Computed values

With ωB97M-V//ωB97X-D3(BJ), we obtain for the gas-phase dissociative electron attachment e⁻ + Mg(OMe) → Mg + OCH3⁻ (remark: not checked against measurements) a thermochemical threshold at 0 K of 0.76 eV.
With transition-state theory on r2SCAN+rVV10, we obtain for W(CO)6 adsorbed on a full inhibitor layer of (dimethylamino)trimethylsilane (bound by SiMe3(NMe2) + H* → SiC3H9* + C2H7N; 2.8 per nm²) on amorphous SiO<sub>2</sub> with 4.1 OH per 100 Å² of surface (lateral cell area: 1.45 nm²) (remark: not checked against measurements; one patch of a glass that a learned potential made; the slab has a lower form; with estimated vibrations) a k<sub>B</sub> T² d ln k<sub>des</sub>/dT for molecular desorption at 250 °C of 0.44 eV, a log10 of the prefactor of molecular desorption in s⁻¹ at 250 °C of 16.5, a base-10 logarithm of the rate constant for desorption of the intact molecule in s⁻¹ at 150 °C of 11.3, a base-10 logarithm of the rate constant for desorption of the intact molecule in s⁻¹ at 250 °C of 12.3 and a base-10 logarithm of the rate constant for desorption of the intact molecule in s⁻¹ at 350 °C of 13.0.